At the r²SCAN level, LaAlTe₂ (Pm) shows a mean nearest-neighbour (NN) separation for tellurium of 2.755 Å.